Relaxed structures from a DFT study of interstitial O at the threading mixed (a+c) dislocation in GaN (P63mc)

They can include metastable forms and reference structures, such as a clean host or a free molecule. Learned potentials proposed many of the starting structures, and made any amorphous part.

The host after the guest has left (336 Ga and 336 N atoms), relaxed in r2SCAN:
672
Lattice="19.2073 -19.3712 2.4399 18.9034 19.3712 -3.2153 0 0 10.3674" pbc="T T T"
N 17.006 11.961 -1.826
N 20.195 11.99 -1.757
N 23.349 12.022 -1.822
N 15.588 14.781 -1.746
Ga 28.007 7.506 -1.629
N 18.776 14.759 -1.641
N 21.945 14.778 -1.643
Ga 13.724 10.093 -1.465
Ga 26.445 10.2 -1.44
N 17.471 17.548 -1.438
N 20.638 17.544 -1.431
Ga 15.308 7.263 -1.343
Ga 24.889 7.47 -1.28
Ga 16.919 10.095 -1.239
Ga 20.123 10.142 -1.151
Ga 23.298 10.187 -1.217
Ga 15.404 12.9 -1.245
Ga 24.947 12.942 -1.219
Ga 18.548 7.348 -1.134
Ga 21.741 7.417 -1.115
Ga 18.606 12.893 -1.107
Ga 21.79 12.924 -1.1
Ga 23.468 4.708 -0.989
Ga 17.199 15.671 -0.973
Ga 20.316 4.629 -0.925
Ga 20.384 15.678 -0.933
Ga 35.326 0.935 -0.658
Ga 28.879 1.444 -0.693
Ga 25.415 2.057 -0.717
Ga 19.082 18.446 -0.717
Ga 32.139 1.04 -0.614
Ga 19.138 1.833 -0.623
Ga 22.288 1.902 -0.647
N 32.538 4.746 -0.551
Ga 27.249 -0.625 -0.421
Ga 21.067 -0.905 -0.285
Ga 24.221 -0.827 -0.322
N 7.072 4.649 -0.256
Ga 34.102 3.708 -0.223
Ga 12.855 0.536 -0.124
N 10.354 4.574 -0.08
Ga 9.883 0.847 0.034
Ga 3.559 0.929 0.048
Ga 6.728 0.923 0.041
N 8.86 7.398 -0.006
N 29.475 4.826 0.074
Ga 26.271 -3.615 0.153
Ga 31.028 3.78 0.15
N 10.534 10.186 0.205
Ga 16.816 -3.793 0.306
Ga 5.431 3.705 0.274
N 12.122 7.306 0.28
N 27.962 7.5 0.309
N 31.68 -4.617 0.446
Ga 8.648 3.669 0.352
N 13.735 4.391 0.443
Ga 28.058 -6.384 0.542
Ga 7.203 6.475 0.492
N 13.743 10.132 0.506
N 26.402 10.211 0.503
Ga 29.907 -3.806 0.612
Ga 11.928 3.571 0.583
N 15.334 7.262 0.629
N 12.223 -4.752 0.69
N 26.569 4.683 0.682
Ga 10.424 6.408 0.691
Ga 29.588 6.595 0.717
N 24.879 7.439 0.665
N 16.927 10.107 0.725
N 23.277 10.188 0.732
N 15.396 12.931 0.721
N 24.9 12.969 0.729
Ga 15.417 -6.581 0.797
N 18.562 7.331 0.827
N 21.746 7.395 0.837
N 20.116 10.145 0.804
Ga 31.416 -6.457 0.94
N 17.121 4.5 0.935
N 18.587 12.915 0.851
N 21.758 12.944 0.853
N 33.52 -1.761 0.969
N 30.453 -1.704 1.038
N 20.345 4.592 1.034
N 23.494 4.649 0.96
Ga 12.092 9.183 0.952
Ga 28.015 9.291 0.965
N 17.145 15.709 0.989
N 20.335 15.712 1.022
Ga 28.168 3.747 1.144
Ga 13.676 6.277 1.064
N 7.557 -7.349 1.183
N 9.238 -4.642 1.232
Ga 13.866 -4.053 1.157
N 25.494 1.898 1.242
N 28.746 1.874 1.164
Ga 26.5 6.538 1.184
Ga 15.297 9.148 1.242
Ga 13.736 12.001 1.191
N 19.03 18.489 1.238
Ga 12.291 -6.569 1.284
Ga 33.203 -3.655 1.326
N 35.331 0.976 1.303
N 32.136 1.07 1.327
N 19.167 1.787 1.336
N 22.326 1.854 1.312
Ga 24.882 9.268 1.276
Ga 10.696 -9.215 1.415
N 16.012 1.643 1.356
Ga 16.957 6.392 1.421
Ga 18.523 9.196 1.417
Ga 21.721 9.242 1.43
Ga 16.962 11.965 1.393
Ga 23.351 12.01 1.412
N 6.172 -4.581 1.471
N 11.21 -1.97 1.55
N 27.382 -0.849 1.519
Ga 20.187 6.46 1.536
Ga 23.362 6.507 1.463
Ga 20.175 11.984 1.471
Ga 15.477 14.765 1.468
N 24.25 -0.897 1.635
Ga 15.581 3.515 1.586
Ga 25.111 3.767 1.606
Ga 18.722 14.743 1.582
Ga 21.916 14.76 1.587
Ga 9.175 -6.483 1.73
N 8.063 -1.829 1.67
N 14.775 -1.359 1.701
N 17.914 -1.053 1.725
N 21.092 -0.952 1.672
Ga 35.126 -0.913 1.725
Ga 18.799 3.658 1.742
Ga 21.981 3.72 1.743
N 34.085 3.752 1.716
Ga 10.844 -3.81 1.821
N 4.9 -1.812 1.752
Ga 31.986 -0.838 1.766
N 12.837 0.575 1.807
Ga 17.418 17.52 1.783
Ga 20.599 17.519 1.795
N 19.899 -3.743 2.033
N 23.067 -3.694 1.989
N 9.896 0.896 1.986
N 3.584 0.957 2.004
N 6.752 0.957 1.996
Ga 23.965 0.986 2.031
Ga 27.162 1.057 1.961
N 23.054 -14.716 2.129
Ga 7.779 -3.69 2.11
N 26.287 -3.651 2.114
Ga 17.67 0.836 2.106
Ga 20.805 0.926 2.077
Ga 30.513 1.852 2.098
Ga 33.78 1.884 2.071
N 19.873 -14.726 2.168
N 21.643 -6.475 2.217
N 16.791 -3.879 2.245
Ga 4.644 -3.673 2.242
Ga 28.972 -1.826 2.213
N 5.458 3.735 2.232
N 30.989 3.74 2.167
N 16.732 -14.703 2.313
N 21.62 -11.973 2.272
N 24.823 -11.957 2.287
N 23.278 -9.207 2.299
N 24.846 -6.435 2.255
Ga 14.659 0.582 2.252
N 8.676 3.712 2.315
N 18.45 -11.985 2.391
N 20.094 -9.246 2.355
N 26.493 -9.19 2.403
N 18.489 -6.537 2.364
Ga 19.566 -1.875 2.447
Ga 22.726 -1.818 2.403
Ga 25.874 -1.763 2.383
Ga 12.889 -1.397 2.399
Ga 9.712 -0.993 2.377
Ga 6.523 -0.916 2.445
Ga 19.596 -18.455 2.51
N 28.07 -6.446 2.5
N 29.636 -3.823 2.539
Ga 16.403 -2.033 2.529
Ga 3.348 -0.912 2.485
N 11.954 3.604 2.54
N 7.229 6.505 2.453
N 16.937 -9.262 2.577
Ga 32.593 4.64 2.608
Ga 21.455 -15.68 2.715
N 15.31 -11.954 2.662
N 15.354 -6.559 2.736
Ga 21.519 -4.607 2.717
Ga 11.564 1.703 2.723
Ga 8.381 1.828 2.733
Ga 2.027 1.852 2.724
Ga 5.203 1.863 2.715
N 10.457 6.44 2.658
N 29.526 6.572 2.654
Ga 18.303 -15.691 2.795
Ga 24.701 -4.555 2.755
Ga 20.045 -12.922 2.919
Ga 23.213 -12.899 2.866
Ga 21.7 -10.145 2.948
N 13.789 -9.237 2.938
Ga 23.257 -7.351 2.892
N 31.384 -6.403 2.899
Ga 18.408 -4.68 2.856
N 12.116 9.203 2.924
N 27.968 9.274 2.905
Ga 24.877 -10.117 2.964
Ga 20.102 -7.407 2.954
Ga 26.447 -7.334 3.027
Ga 27.952 -4.564 2.988
N 13.745 -3.778 2.976
Ga 7.09 4.627 2.965
N 13.729 6.298 3.041
Ga 16.902 -12.919 3.103
N 12.186 -11.889 3.063
Ga 18.546 -10.175 3.086
Ga 28.087 -10.117 3.119
N 28.046 3.703 3.143
Ga 10.354 4.536 3.132
N 26.431 6.514 3.126
Ga 16.978 -7.446 3.206
N 12.226 -6.518 3.224
Ga 29.604 4.764 3.227
Ga 8.848 7.395 3.211
N 15.316 9.165 3.211
N 24.851 9.259 3.221
N 13.731 12.065 3.156
Ga 29.695 -7.31 3.302
Ga 15.334 -4.722 3.306
N 33.12 -3.602 3.286
Ga 13.779 -12.855 3.448
Ga 15.404 -10.162 3.376
N 10.639 -9.191 3.357
N 16.976 6.38 3.385
N 23.321 6.48 3.411
N 18.533 9.197 3.376
N 21.712 9.235 3.381
Ga 10.498 10.21 3.42
N 16.975 11.986 3.358
N 20.185 11.994 3.427
N 23.348 12.016 3.361
N 15.486 14.824 3.436
Ga 31.354 -4.504 3.491
N 15.531 3.522 3.529
N 25.018 3.721 3.539
N 20.173 6.439 3.491
Ga 12.078 7.298 3.489
Ga 28.021 7.475 3.545
N 18.743 14.767 3.542
N 21.934 14.777 3.54
Ga 13.848 -7.445 3.617
N 9.114 -6.446 3.673
N 35.075 -0.853 3.681
N 32.027 -0.656 3.712
N 18.755 3.627 3.699
N 21.922 3.677 3.694
Ga 13.761 4.417 3.674
Ga 13.691 10.153 3.713
Ga 26.45 10.187 3.74
N 17.447 17.56 3.741
Ga 12.262 -10.111 3.77
N 10.748 -3.73 3.756
Ga 15.298 7.284 3.839
N 20.628 17.544 3.751
Ga 12.362 -4.72 3.936
N 27.046 1.074 3.894
N 30.299 1.366 3.937
Ga 26.596 4.74 3.891
Ga 24.905 7.449 3.899
Ga 16.907 10.112 3.943
Ga 15.365 12.934 3.941
N 20.743 0.875 4.03
N 23.883 0.934 3.985
N 33.775 2.027 4.038
Ga 18.546 7.354 4.048
Ga 20.121 10.144 4.031
Ga 23.303 10.179 3.964
Ga 24.948 12.936 3.963
Ga 10.717 -7.406 4.066
N 7.71 -3.643 4.056
N 28.804 -1.633 4.089
N 17.619 0.793 4.055
Ga 17.076 4.556 4.147
Ga 21.747 7.412 4.066
Ga 18.592 12.899 4.076
Ga 21.787 12.921 4.083
N 4.587 -3.635 4.193
Ga 33.431 -1.798 4.197
N 14.62 0.552 4.184
Ga 23.48 4.69 4.189
Ga 17.163 15.687 4.206
Ga 20.371 15.679 4.248
N 25.778 -1.8 4.332
N 12.836 -1.327 4.336
N 9.653 -0.943 4.337
Ga 28.591 2.121 4.344
Ga 20.318 4.629 4.258
Ga 7.583 -7.366 4.424
N 19.511 -1.931 4.401
N 22.658 -1.87 4.356
N 3.293 -0.871 4.44
N 6.465 -0.87 4.401
Ga 25.411 1.996 4.434
N 19.614 -18.424 4.467
Ga 9.264 -4.678 4.475
N 16.4 -2.11 4.479
Ga 30.27 -0.545 4.469
Ga 35.308 0.937 4.521
Ga 22.281 1.9 4.538
Ga 19.074 18.447 4.466
Ga 32.175 1.169 4.57
Ga 15.987 1.717 4.579
Ga 19.134 1.835 4.56
N 32.567 4.809 4.567
N 18.31 -15.661 4.747
N 21.476 -15.653 4.67
Ga 6.162 -4.604 4.707
N 21.481 -4.645 4.672
N 24.697 -4.573 4.717
Ga 27.243 -0.669 4.728
N 11.503 1.784 4.681
N 1.978 1.893 4.679
N 5.159 1.903 4.67
N 8.342 1.876 4.69
N 23.233 -12.873 4.822
N 18.341 -4.735 4.802
Ga 11.156 -2.065 4.782
N 20.047 -12.903 4.87
N 21.7 -10.136 4.901
N 24.905 -10.087 4.925
N 20.072 -7.422 4.904
N 23.261 -7.355 4.851
Ga 8.03 -1.87 4.897
Ga 14.746 -1.278 4.939
Ga 17.889 -0.989 4.947
Ga 21.053 -0.907 4.898
Ga 24.187 -0.836 4.87
N 7.072 4.657 4.928
N 16.885 -12.902 5.048
N 18.523 -10.172 5.033
N 26.506 -7.271 4.996
N 28.009 -4.407 4.972
Ga 4.868 -1.839 4.98
Ga 34.108 3.753 4.959
N 28.117 -10.092 5.086
N 16.921 -7.471 5.149
Ga 12.853 0.537 5.061
N 10.351 4.58 5.104
Ga 18.062 -17.528 5.213
N 15.226 -4.81 5.243
Ga 23.04 -3.647 5.218
Ga 9.881 0.848 5.217
Ga 3.555 0.929 5.232
Ga 6.726 0.924 5.224
N 29.437 4.892 5.176
N 8.863 7.418 5.18
N 15.361 -10.17 5.317
N 29.722 -7.262 5.274
Ga 19.885 -3.701 5.265
Ga 26.258 -3.556 5.308
Ga 29.591 -3.182 5.274
Ga 19.921 -14.761 5.401
Ga 23.09 -14.739 5.358
N 13.737 -12.865 5.386
Ga 21.647 -6.447 5.448
N 10.545 10.226 5.393
Ga 16.793 -14.757 5.549
Ga 21.651 -11.982 5.503
Ga 24.84 -11.952 5.513
Ga 23.29 -9.191 5.528
Ga 24.836 -6.387 5.486
N 31.27 -4.331 5.507
Ga 16.813 -3.795 5.49
Ga 5.432 3.708 5.457
Ga 8.646 3.672 5.536
N 12.12 7.317 5.463
N 27.934 7.533 5.483
Ga 18.5 -12.007 5.626
Ga 20.122 -9.239 5.59
Ga 26.5 -9.142 5.628
N 13.781 -7.473 5.558
Ga 18.512 -6.508 5.603
Ga 31.114 4.303 5.574
N 13.729 4.396 5.624
N 12.207 -10.127 5.711
Ga 28.089 -6.258 5.722
Ga 7.208 6.485 5.676
N 13.744 10.145 5.68
N 26.392 10.225 5.684
Ga 16.985 -9.276 5.814
Ga 11.925 3.574 5.766
N 26.514 4.759 5.814
N 15.33 7.266 5.809
N 24.857 7.465 5.843
Ga 15.372 -11.997 5.886
N 12.219 -4.76 5.873
Ga 10.424 6.415 5.873
Ga 29.556 6.673 5.91
N 16.928 10.109 5.906
N 23.269 10.197 5.913
N 15.416 12.94 5.905
N 24.898 12.974 5.911
N 10.655 -7.419 6.005
Ga 15.413 -6.588 5.981
N 18.557 7.333 6.009
N 21.734 7.405 6.017
N 20.113 10.148 5.986
N 18.593 12.916 6.034
N 21.759 12.947 6.036
Ga 31.293 -6.274 6.062
N 17.117 4.502 6.116
N 23.467 4.678 6.136
Ga 12.097 9.193 6.134
Ga 13.847 -9.27 6.179
N 33.466 -1.689 6.158
N 30.338 -1.383 6.244
N 20.337 4.597 6.216
Ga 13.675 6.28 6.246
Ga 28.006 9.319 6.152
N 17.184 15.716 6.165
N 20.347 15.714 6.203
Ga 12.258 -11.934 6.304
Ga 13.863 -4.061 6.339
N 28.74 2.057 6.314
N 7.558 -7.36 6.366
N 9.236 -4.647 6.415
N 25.445 1.993 6.387
Ga 28.13 3.944 6.389
Ga 26.471 6.582 6.38
Ga 15.299 9.15 6.421
Ga 13.757 12.007 6.353
N 19.046 18.491 6.42
Ga 12.289 -6.576 6.467
Ga 33.1 -3.568 6.49
N 35.307 1.001 6.481
N 32.079 1.214 6.532
N 16.01 1.643 6.539
N 19.163 1.79 6.519
N 22.317 1.867 6.495
Ga 24.873 9.286 6.461
Ga 10.695 -9.227 6.596
N 27.204 -0.571 6.648
Ga 16.954 6.393 6.603
Ga 23.347 6.528 6.646
Ga 18.523 9.197 6.599
Ga 21.717 9.249 6.613
Ga 16.973 11.961 6.577
Ga 23.35 12.015 6.595
N 6.169 -4.585 6.654
N 11.21 -1.974 6.733
Ga 20.181 6.464 6.718
Ga 20.178 11.984 6.654
Ga 15.542 14.767 6.654
N 24.227 -0.86 6.824
Ga 15.583 3.515 6.771
Ga 25.086 3.836 6.783
Ga 18.745 14.741 6.766
Ga 21.924 14.761 6.771
Ga 9.174 -6.489 6.913
N 4.896 -1.814 6.935
N 8.062 -1.832 6.854
N 14.776 -1.358 6.885
N 17.914 -1.051 6.909
N 21.086 -0.946 6.855
Ga 35.117 -0.888 6.905
Ga 18.795 3.66 6.925
Ga 21.972 3.731 6.927
N 34.075 3.796 6.903
Ga 10.843 -3.814 7.004
Ga 31.993 -0.719 6.969
N 12.836 0.572 6.991
Ga 17.445 17.518 6.971
Ga 20.61 17.519 6.979
N 18.01 -17.476 7.169
N 19.909 -3.739 7.217
N 23.09 -3.676 7.176
N 9.895 0.892 7.169
N 3.581 0.955 7.187
N 6.75 0.954 7.179
Ga 23.961 1.021 7.217
Ga 27.097 1.33 7.18
N 23.057 -14.709 7.314
Ga 7.777 -3.694 7.293
N 26.36 -3.55 7.27
Ga 28.906 -0.868 7.287
Ga 17.669 0.837 7.289
Ga 20.803 0.931 7.26
Ga 33.784 1.934 7.287
Ga 30.532 2.171 7.343
N 19.875 -14.723 7.352
N 21.659 -6.467 7.401
N 24.879 -6.391 7.444
N 16.796 -3.877 7.428
Ga 4.639 -3.676 7.424
Ga 14.658 0.581 7.435
N 5.457 3.732 7.416
N 31.003 4.024 7.382
N 16.741 -14.687 7.497
N 21.627 -11.965 7.456
N 24.834 -11.933 7.473
N 20.104 -9.239 7.538
N 23.293 -9.187 7.484
N 18.498 -6.531 7.547
N 8.676 3.708 7.498
N 18.462 -11.977 7.573
N 26.527 -9.124 7.591
Ga 19.567 -1.873 7.631
Ga 22.724 -1.803 7.587
Ga 25.874 -1.691 7.553
Ga 12.891 -1.402 7.583
Ga 9.712 -0.996 7.56
Ga 6.522 -0.919 7.628
N 7.229 6.5 7.636
Ga 19.587 -18.455 7.693
N 28.182 -6.242 7.698
Ga 16.404 -2.031 7.712
Ga 3.344 -0.914 7.668
N 11.954 3.598 7.722
N 15.338 -11.924 7.831
N 16.948 -9.251 7.757
N 10.458 6.431 7.84
N 29.518 6.638 7.841
Ga 21.457 -15.677 7.898
N 15.358 -6.555 7.919
Ga 21.539 -4.598 7.899
Ga 24.774 -4.502 7.926
Ga 11.564 1.699 7.906
Ga 8.381 1.824 7.916
Ga 2.024 1.851 7.907
Ga 5.201 1.86 7.897
Ga 32.671 4.73 7.9
Ga 18.304 -15.688 7.978
Ga 23.222 -12.888 8.049
N 31.426 -6.317 8.044
Ga 18.416 -4.676 8.038
Ga 20.053 -12.917 8.101
Ga 21.712 -10.134 8.131
Ga 24.9 -10.083 8.143
N 13.793 -9.23 8.12
Ga 20.114 -7.399 8.137
Ga 23.284 -7.327 8.075
Ga 7.089 4.622 8.148
N 12.13 9.178 8.106
N 27.962 9.302 8.09
Ga 26.518 -7.237 8.191
N 13.746 -3.776 8.156
N 27.988 3.87 8.246
N 13.734 6.285 8.224
Ga 16.919 -12.905 8.285
N 12.189 -11.875 8.25
Ga 18.556 -10.167 8.269
Ga 28.1 -10.091 8.304
Ga 10.354 4.529 8.314
N 26.407 6.561 8.321
N 13.813 11.958 8.326
Ga 16.986 -7.436 8.388
N 12.228 -6.515 8.407
Ga 28.245 -4.371 8.38
Ga 8.849 7.383 8.393
N 15.341 9.129 8.391
N 24.843 9.278 8.407
N 10.636 -9.183 8.539
Ga 29.756 -7.26 8.482
Ga 15.337 -4.717 8.488
N 33.225 -3.569 8.457
Ga 29.524 4.848 8.51
Ga 13.829 -12.768 8.63
Ga 15.419 -10.136 8.558
N 16.984 6.367 8.568
N 23.309 6.496 8.595
N 18.542 9.187 8.559
N 21.712 9.238 8.565
Ga 10.509 10.179 8.601
N 15.534 3.517 8.715
N 25 3.77 8.727
N 20.173 6.437 8.675
Ga 12.08 7.281 8.673
Ga 13.852 -7.437 8.8
N 29.975 -3.41 8.806
N 9.113 -6.442 8.856
Ga 31.568 -4.514 8.856
N 10.749 -3.729 8.939
N 35.116 -0.844 8.857
N 32.015 -0.709 8.892
N 18.757 3.623 8.883
N 21.919 3.682 8.88
Ga 13.763 4.409 8.859
Ga 12.264 -10.089 8.956
Ga 12.365 -4.717 9.12
N 28.983 -0.489 9.096
N 27.012 1.205 9.115
Ga 26.59 4.77 9.092
N 7.712 -3.642 9.239
N 17.623 0.792 9.239
N 20.75 0.876 9.214
N 23.903 0.958 9.173
N 33.774 1.967 9.235
Ga 10.717 -7.398 9.25
N 30.621 2.131 9.313
Ga 17.08 4.549 9.333
N 4.591 -3.633 9.375
Ga 33.505 -1.79 9.381
N 14.621 0.551 9.368
N 22.684 -1.86 9.542
N 25.845 -1.798 9.512
Ga 30.42 -1.599 9.516
N 12.838 -1.329 9.52
N 9.655 -0.943 9.52
N 19.605 -18.422 9.65
Ga 7.581 -7.356 9.608
N 19.521 -1.928 9.586
N 3.299 -0.87 9.622
N 6.468 -0.87 9.584
Ga 9.266 -4.675 9.659
N 16.404 -2.109 9.663
Ga 15.99 1.715 9.763
N 18.31 -15.656 9.929
N 21.474 -15.654 9.852
Ga 6.164 -4.601 9.89
N 21.484 -4.641 9.853
N 24.702 -4.572 9.889
N 11.504 1.782 9.864
N 1.984 1.892 9.862
N 5.162 1.901 9.853
N 8.344 1.873 9.873
N 23.23 -12.878 10.004
N 23.261 -7.356 10.032
N 18.344 -4.731 9.984
Ga 11.158 -2.065 9.965
N 20.049 -12.902 10.053
N 21.7 -10.136 10.083
N 24.898 -10.101 10.102
N 20.075 -7.419 10.086
Ga 8.032 -1.869 10.08
Ga 14.749 -1.278 10.122
Ga 17.895 -0.989 10.131
N 16.89 -12.888 10.232
N 18.526 -10.167 10.216
N 26.494 -7.316 10.15
Ga 4.872 -1.838 10.164
N 28.12 -10.104 10.27
N 16.925 -7.463 10.331
N 27.983 -4.517 10.292
Ga 18.057 -17.522 10.397
N 15.227 -4.803 10.425
Ga 19.888 -3.699 10.447
Ga 23.047 -3.648 10.395
Ga 23.088 -14.742 10.54
N 15.37 -10.149 10.5
N 29.767 -7.29 10.457
Ga 19.923 -14.759 10.585
N 13.762 -12.811 10.57
Ga 21.649 -6.445 10.631
Ga 16.804 -14.742 10.735
Ga 21.652 -11.983 10.686
Ga 24.835 -11.963 10.693
Ga 23.289 -9.195 10.709
N 13.784 -7.462 10.74
Ga 24.839 -6.399 10.659
Ga 18.506 -12.001 10.812
Ga 20.125 -9.236 10.773
Ga 26.488 -9.174 10.803
Ga 18.516 -6.504 10.787
N 12.212 -10.101 10.893
Ga 16.993 -9.264 11.001
Ga 15.394 -11.964 11.089
N 10.656 -7.408 11.189
Ga 13.853 -9.256 11.365
Ga 12.263 -11.904 11.493
N 18.024 -17.476 12.351
